Computed values

Compound; Space group; Theory; Result
Sr(H2S)(SH)2; Pmc2_1; HSE06; "theoretical min. direct gap 5.04 eV; theoretical band gap with SOC 4.95 eV"
Y2I2Cl; C2/m; r2SCAN+rVV10; "theoretical min. direct gap 0.81 eV; theoretical band gap with SOC 0.69 eV"
NiInZrS3; P-1; HSE06; theoretical min. direct gap 1.00 eV
NaIn2TiBr6; P-1; HSE06; theoretical min. direct gap 2.42 eV
ordered Na2.5Li0.5CoCO7P; P1; HSE06; theoretical min. direct gap 4.73 eV
TlSrMnI5; C2/c; r2SCAN+U+rVV10; "theoretical min. direct gap 3.70 eV; theoretical band gap with SOC 3.18 eV"
Ni3TeO8; P2; HSE06; theoretical min. direct gap 0.77 eV
LaAlUO6; P-31c; HSE06; "theoretical min. direct gap 3.74 eV; theoretical band gap with SOC 3.54 eV; theoretical smallest direct gap including spin–orbit coupling (SOC) 3.56 eV"